First-principles data

Calculations on SrCaPt₆O₈ in #200 with MACE-MPA-0 (machine-learned potential) yield a polycrystalline transverse sound velocity of 2.256 km s⁻¹ and a θD from elastic constants of 323.9 K.
With HSE06 hybrid DFT, we obtain for the rutile GeO₂ (100) surface in #136 (t_film = 9.0 Å) an ionization potential of 9.8 eV.
In the lab, Ta (Im-3m) shows a mean surface energy of 2.5 J/m² (at the melting point). With DFT (PBEsol), we obtain for the Ta (001) surface in #229 (t_film = 11.5 Å) a γ_surf of 2.8 J/m2.
Calculations on a neutral Sc vacancy in ScInN2 in R-3m (32-atom cell) with BLYP (remark: doubtful) yield a total spin magnetic moment of the cell of 0.283 μ_B and a largest single-site spin moment (m_max) of 0.052 μ_B.
Calculations on the HgCd₂SeTe₂ (100) surface in #119 (t_film = 9.2 Å) with DFT (PBE) yield an ionization potential of 5.2 eV.
With HSE06 hybrid DFT, we obtain for the GaAl₂As₃ (100) surface in #119 (t_film = 10.1 Å) a computed energy band gap of 1.4 eV.
Calculations on neutral aluminum on the phosphorus site (site 2 of 2) in Al₂PAs in #160 (32 atoms per supercell) with DFT (PBE) yield a mean outward displacement of first-shell atoms from the defect site of 0.143 Å and a maximum host-atom displacement Δr_max of 0.162 Å.
Calculations on the In₂GaSb₂As (010) surface in #8 (t_film = 9.0 Å) with PBE+D3(BJ) yield an ionization potential of 4.6 eV.
With EAM (force field), we obtain for the W₃Mo₂ (100) surface in #12 (t_film = 19.2 Å) a γ_surf of 3.0 J/m2.
With r²SCAN+D3(BJ), we obtain for a neutral Al vacancy in InAlN2 in P3m1 (36-atom cell, from the pure elements) (remark: doubtful: it includes the strain energy of another functional's geometry) a defect formation energy of 8.6 eV.
Calculations on a neutral native aluminum interstitial in GaAlAs₂ in #156 (-0.8% biaxial (0001) strain, 36-atom supercell, elemental reference states) with MACE-MPA-0 (machine-learned potential) yield a defect formation energy of 1.5 eV.
Calculations on the HgZnSSe (11-20) surface in #156 (t_film = 10.1 Å) with DFT (PBEsol) yield an average nearest-neighbor distance ⟨dNN⟩ of 2.400 Å, a geometric slab thickness excluding atomic radii of 9.046 Å and a shortest interatomic distance of 2.247 Å.